Simulation summary

r²SCAN+rVV10 predicts that Mn(Cu) (site 1 of 2) in Cu₂FrRbTe₂ [Cm, monoclinic] (1 in every 12 substituted) has a cell spin magnetic moment of 4 μB and a highest spin magnetic moment among all atomic sites of 3.880 μB.
DFT (PBEsol) predicts that Xeᵢ⁰ in MnO₆RaTe [P312, trigonal] (27-site supercell) has a cell spin magnetic moment of 9 μB and a highest spin magnetic moment among all atomic sites of 2.438 μB.
r2SCAN meta-GGA gives Vac(Nb)⁰ in Ba₃NaNbO₆ [R3̄c, rhombohedral] (44-site supercell) a cell spin magnetic moment of 5 μB and a highest spin magnetic moment among all atomic sites of 0.766 μB.
rVV10 gives In(Ca) in rutile-type CaCl₂ (1 in every 8 substituted) (remark: doubtful) a cell spin magnetic moment of 0.322 μB and a highest spin magnetic moment among all atomic sites of 0.130 μB.
rVV10 predicts that Se(Cl) (site 2 of 4) in AlCl₄Ga [P2₁/c, monoclinic] (1 in every 16 substituted) has a cell spin magnetic moment of 1 μB and a highest spin magnetic moment among all atomic sites of 0.299 μB.
r²SCAN+rVV10 gives Co(Si) in Ba₃O₅Si [I4/mcm, tetragonal] (1 in every 4 substituted) a cell spin magnetic moment of 5 μB and a highest spin magnetic moment among all atomic sites of 3.008 μB.
MS-B86bl predicts that Vac(N)⁰ in Al₄As₄GaN [Cm, monoclinic] (50-site supercell) has a cell spin magnetic moment of 0.998 μB and a highest spin magnetic moment among all atomic sites of 0.064 μB.
DFT (PBEsol) predicts that Zr(Ru) in Al₂Ru [I4/mmm, tetragonal] (1 in every 9 substituted) (remark: doubtful: the moment doesn't fit the electron count, so bands are partly filled on this k-mesh) has a cell spin magnetic moment of 0.737 μB and a highest spin magnetic moment among all atomic sites of 0.241 μB.
DFT-LDA predicts that Pt(Ag) in chalcopyrite AgAlTe₂ (1 in every 8 substituted) (remark: doubtful: the moment doesn't fit the electron count, so bands are partly filled on this k-mesh) has a cell spin magnetic moment of 0.682 μB and a highest spin magnetic moment among all atomic sites of 0.231 μB.
SCAN predicts that Ta substituting for Sn in chalcopyrite CdSnP2 [I-42d] (1 in 8) has a cell spin magnetic moment of 1 μB and a highest spin magnetic moment among all atomic sites of 0.505 μB.
r2SCAN meta-GGA predicts that Ni(Zn) in ilmenite-type GeO₃Zn (1 in every 8 substituted) has a cell spin magnetic moment of 2 μB and a highest spin magnetic moment among all atomic sites of 1.690 μB.
rVV10 predicts that As(Se) (site 3 of 3) in K₂Se₃Te [P2₁/c, monoclinic] (1 in every 12 substituted) (remark: doubtful: the moment doesn't fit the electron count, so bands are partly filled on this k-mesh) has a cell spin magnetic moment of 0.502 μB and a highest spin magnetic moment among all atomic sites of 0.122 μB.
DFT (PBEsol) gives Co(Mg) in orthorhombic MgO₃Si perovskite (1 in every 8 substituted) a cell spin magnetic moment of 3 μB and a highest spin magnetic moment among all atomic sites of 2.468 μB.
BEEF-vdW predicts that S(Se) in Fe₂OSe₂Sr [Pmmn, orthorhombic] (1 in every 8 substituted) (remark: not the ground state) has a cell spin magnetic moment of 32 μB and a highest spin magnetic moment among all atomic sites of 3.423 μB.
DFT (PBEsol) gives Pd(In) in CuAu-ordered CuInS₂ (1 in every 8 substituted) (remark: doubtful: the moment doesn't fit the electron count, so bands are partly filled on this k-mesh) a cell spin magnetic moment of 0.697 μB and a highest spin magnetic moment among all atomic sites of 0.213 μB.
DFT (PBEsol) gives Ge(Si) in Fe-langasite Ba₃Fe₃NbO₁₄Si₂ (1 in every 4 substituted) (remark: not the ground state) a cell spin magnetic moment of 30 μB and a highest spin magnetic moment among all atomic sites of 3.682 μB.